Calculated properties

YZrCl2, nanosheet, biaxial strain ε_∥ = +1.2%
functional: PET-MAD-S 1.6 (machine-learned potential)
lowest optical phonon at the zone centre (negative if imaginary): 70.12 cm⁻¹

NaMgF3 (space group Pm-3m)
functional: PBEsol
lowest optical phonon at the zone centre (negative if imaginary): -36.64 cm⁻¹
mean electronic relative permittivity: 1.935
long-wavelength refractive index (mean over directions): 1.391
birefringence (extraordinary less ordinary index): 0.000
measured: NaMgF3 (neighborite, Pnma): size of the birefringence 0.003 (at 589 nm); NaMgF3 (orthorhombic perovskite (neighborite), Pnma): refractive index 1.364 (at 589 nm)

CoNi7SiGe7 (space group Cm)
functional: PET-OMat-S (machine-learned potential)
lowest optical phonon at the zone centre (negative if imaginary): 67.12 cm⁻¹

YSc2N3 (space group I4/mmm), +2.4% biaxial strain in the (001) plane
functional: rev-vdW-DF2
lowest optical phonon at the zone centre (negative if imaginary): 88.79 cm⁻¹

Sn2GeSeTe2 (space group P3m1)
functional: PBEsol
lowest optical phonon at the zone centre (negative if imaginary): 43.43 cm⁻¹

Sc2Y3In3O12 (space group R3)
functional: MACE-MPA-0 (machine-learned potential)
lowest optical phonon at the zone centre (negative if imaginary): 99.68 cm⁻¹

P2Pd (space group I4/mmm)
functional: vdW-DF-C09
lowest optical phonon at the zone centre (negative if imaginary): -229.9 cm⁻¹

Sr2ZrTiO6 (space group Amm2)
functional: PBE
lowest optical phonon at the zone centre (negative if imaginary): -257.3 cm⁻¹

S2MoO9 (space group Cmmm)
functional: PET-OMat-S (machine-learned potential)
lowest optical phonon at the zone centre (negative if imaginary): -663.7 cm⁻¹

CaPb2Zr3O9 (space group P4mm)
functional: MACE-MPA-0+D3(BJ) (machine-learned potential)
lowest optical phonon at the zone centre (negative if imaginary): -48.03 cm⁻¹

BN (boron nitride) (space group Fmm2), under uniaxial strain of -1% in the [010] direction
functional: LDA
lowest optical phonon at the zone centre (negative if imaginary): 757.5 cm⁻¹

YScGaN3 (space group C2/m)
functional: PET-MAD-S 1.6 (machine-learned potential)
lowest optical phonon at the zone centre (negative if imaginary): -168.1 cm⁻¹

ordered FeSe0.5S0.5 (space group P-6m2), using the Ti2SeS cell parameters
functional: PBE
lowest optical phonon at the zone centre (negative if imaginary): 114.4 cm⁻¹

TiTaSi2 (space group P-6m2)
functional: PBE
lowest optical phonon at the zone centre (negative if imaginary): 132.1 cm⁻¹

PbBr2 (plumbous bromide), nanosheet
functional: r2SCAN
lowest optical phonon at the zone centre (negative if imaginary): 59.81 cm⁻¹

ReO3-type tungstia, under uniaxial strain of -2.4% in the [111] direction
functional: MACE-MPA-0 (machine-learned potential)
lowest optical phonon at the zone centre (negative if imaginary): -93.28 cm⁻¹

Ga2Al4NP5 (space group P3m1)
functional: GFN1-xTB (tight binding)
lowest optical phonon at the zone centre (negative if imaginary): 47.91 cm⁻¹

ordered Sn0.125Ge0.875 (space group Pmm2)
functional: r2SCAN
lowest optical phonon at the zone centre (negative if imaginary): 61.82 cm⁻¹

AlB2-type HfB2 (space group P6/mmm), +3% uniaxial strain along [0001], other dimensions held
functional: PBEsol
lowest optical phonon at the zone centre (negative if imaginary): 425.5 cm⁻¹

Lu2NAs (space group P3m1)
functional: SevenNet-l3i5 (machine-learned potential)
remark: doubtful: it relaxed to a cell whose proportions differ from the given one's by over 8%
lowest optical phonon at the zone centre (negative if imaginary): 42.31 cm⁻¹

NiAs-type PtSn, [11-20] axis strained by -3%, remaining dimensions unchanged
functional: MACE-MPA-0 (machine-learned potential)
lowest optical phonon at the zone centre (negative if imaginary): 84.39 cm⁻¹

ordered W0.5Mo0.5S2 (space group P-6m2), 1.5 GPa
functional: LDA
lowest optical phonon at the zone centre (negative if imaginary): 38.22 cm⁻¹

spinel magnesium thioindate
functional: r2SCAN
lowest optical phonon at the zone centre (negative if imaginary): 53.27 cm⁻¹

L10 AuCu, +1% (001) biaxial strain
functional: PBEsol
lowest optical phonon at the zone centre (negative if imaginary): 148.1 cm⁻¹